a-InGaZnO₄ obtained at a quenching rate of 270 K ps⁻¹, O atom (bonded to 1 In, 1 Ga and 1 Zn; to 1 In, 1 Ga and 2 Zn without the defect; 3.05 Å from the defect) at an O vacancy (charge +2; the missing O was bonded to 1 In and 2 Zn; nearest metals Zn at 1.9 Å, Zn at 2.3 Å, In at 2.4 Å, Zn at 3.3 Å and In at 3.3 Å) by HSE06 on r²SCAN geometries (remark: such values missed their lab check; a learned potential made the glass) -> C_Q(¹⁷O) -5.36 MHz